DFT results

When the band of the bend of NH bonded to Mo and N (mixed with the rock of NH2 bonded to N; the higher in wavenumber of 2 such; one mode per cell) at the reacting site after the step N-MoF5* + N2H4 → N-MoF4(NHNH2)* + HF (earlier: MoF6 binds at N-H and loses F as HF; one surface proton had also moved) on β-Si3N4(0001) covered with NH2 (6.0 nm⁻²) and NH (6.0 nm⁻²) (cell covering 1.5 square nanometres) is calculated with rev-vdW-DF2 (remark: such values missed their lab check in r2SCAN+rVV10; the product may have lower forms), the harmonic frequency ω is 1432 cm⁻¹.
When the band of the Al-O stretch of O bonded to two Al and Hf (mixed with the skeletal bend at Al bonded to six O; one mode per cell) at the reacting site after the step HfCl4 → HfCl3* + Cl* on adsorbate-free (0001) surface of the α polymorph of Al2O3 (cell covering 1.4 square nanometres) is calculated with DFT-PBEsol (remark: such values missed their lab check in r2SCAN+rVV10; the product may have lower forms; less sure, as it couples to atoms that were held), the harmonic frequency ω is 722 cm⁻¹.
We ran DFT-PBEsol on the band of the C-C stretch of CH bonded to two C (mixed with the bend of CH bonded to two C; the highest in wavenumber of 4 such; 2 modes per cell) at the reacting site after the step O-H* + SiPh(OMe)3 → O-SiPh(OMe)2* + MeOH on hydroxylated α-cristobalite SiO2(101) (single silanols, 4.9 OH/nm²) (cell covering 1.6 square nanometres) (remark: such values missed their lab check in r2SCAN+rVV10; the product may have lower forms) and found that its intensity-weighted band centre (harmonic) is 1597 cm⁻¹.
We ran r2SCAN+rVV10 on the band of the antisymmetric Si-H stretch of SiH3 bonded to Si (2 modes per cell) at the reacting site after the step SiH4(g) → SiH3* + H* (at an adatom and the nearest rest atom (bare Si and bare Si)) on clean Si(111)-2×2 with adatoms (cell covering 1.5 square nanometres) (remark: the product may have lower forms) and found that its intensity-weighted band centre (harmonic) is 2203 cm⁻¹, its anharmonic wavenumber estimated from a Morse potential is 2126 cm⁻¹ and its harmonic frequency with H replaced by D is 1592 cm⁻¹.
We ran DFT-PBEsol on the band of the bend of OH bonded to two Zr (one mode per cell) at the reacting site before the step O-H* + SiMe3(NMe2) → O-SiMe3* + HNMe2 on hydroxylated (-111)-oriented monoclinic ZrO2 surface with 4.5 × 10¹⁴ bridging OH/cm² (cell covering 1.3 square nanometres) (remark: such values missed their lab check in r2SCAN+rVV10) and found that its harmonic frequency ω is 760 cm⁻¹.
We ran r2SCAN+rVV10 on the band of the bend of OH bonded to two Hf (mixed with the torsion of OH bonded to Hf; the 4th highest in wavenumber of 5 such; one mode per cell) at the reacting site after the step O-H* + HfI4 → O-HfI3* + HI on hydroxylated m-HfO2(-111) with 2.3 terminal and 2.3 bridging OH groups per nm² (cell covering 1.3 square nanometres) (remark: such values missed their lab check in r2SCAN+rVV10; the product may have lower forms) and found that its harmonic frequency ω is 626 cm⁻¹ and its harmonic frequency with H replaced by D is 473 cm⁻¹.
When the band of the torsion of OH bonded to Si (mixed with the motion of the slab's own bonds; 7 modes per cell) on OH-terminated 4H-SiC(0001) (one OH per surface Si atom) (cell covering 1.0 square nanometres) is calculated with rev-vdW-DF2 (remark: an idealized termination; less sure, as it couples to atoms that were held), the intensity-weighted band centre (harmonic) is 527 cm⁻¹.
We ran r2SCAN+rVV10 on the band of the symmetric Ge-H stretch of GeH3 bonded to Si (one mode per cell) at the reacting site after the step GeH4(g) → GeH3* + H* (at the two atoms of one dimer (bare Si and bare Si)) on clean Si0.5Ge0.5(001)-2×1 (cell covering 2.5 square nanometres) (remark: the product may have lower forms) and found that its harmonic frequency ω is 2111 cm⁻¹, its anharmonic wavenumber estimated from a Morse potential is 2033 cm⁻¹ and its harmonic frequency with H replaced by D is 1497 cm⁻¹.
When the band of the scissor of NH2 bonded to Al and N (one mode per cell) at the reacting site after the step N2H4(g) → N2H3* + H* (at two bonded surface atoms (bare Al and bare N)) on clean AlN(10-10) (cell covering 1.2 square nanometres) is calculated with rev-vdW-DF2 (remark: the product may have lower forms), the harmonic frequency ω is 1581 cm⁻¹.
When an O interstitial in ZnO (charge 0, C1 but nearly Cs symmetry, local vibrational mode: the highest of 4, mainly a stretch of O-O) is calculated with DFT-r2SCAN (remark: its lab check passed, but had no case like this), the harmonic frequency ω is 934 cm⁻¹, the harmonic wavenumber after ¹⁶O → ¹⁸O isotopic substitution of the defect's oxygen is 908 cm⁻¹ and the ω_harm (¹⁶O → ¹⁸O at an O 1.47 Å from the defect O) is 908 cm⁻¹.
When Sc replacing Hf neighboring a H interstitial in ordered Hf0.5Zr0.5O2 in Pc, No. 7 (polar orthorhombic phase, Hf and Zr in alternate (001) planes, charge 0, C1 symmetry, local vibrational mode: the 3rd highest of 3, a bend or wag of H across its bond to O) is calculated with RPBE at r2SCAN's lattice (remark: may lie within the host's longitudinal optical band), the harmonic frequency ω is 783 cm⁻¹.
We ran r2SCAN+rVV10 on the band of the Ge-Si stretch of Si bonded to three C and Ge (mixed with the motion of the slab's own bonds; one mode per cell) at the reacting site after the step Ge-H* + SiMe3(NMe2) → Ge-SiMe3* + HNMe2 on H–Ge(100)(2×1) with one Ge–H bond per dimer atom (cell covering 1.3 square nanometres) (remark: the product may have lower forms) and found that its harmonic frequency ω is 344 cm⁻¹ and its harmonic frequency with H replaced by D is 323 cm⁻¹.
We ran r2SCAN+rVV10 on the band of the antisymmetric C-H stretch of CH3 bonded to N (the higher in wavenumber of 2 such; 7 modes per cell) at the reacting site after the step Hf(NMe2)4 → Hf(NMe2)3* + NMe2* on bare Ru(0001) surface (cell covering 1.0 square nanometres) (remark: such values missed their lab check in r2SCAN+rVV10; the product may have lower forms) and found that its intensity-weighted band centre (harmonic) is 3002 cm⁻¹, its anharmonic wavenumber estimated from a Morse potential is 2861 cm⁻¹ and its harmonic frequency with H replaced by D is 2222 cm⁻¹.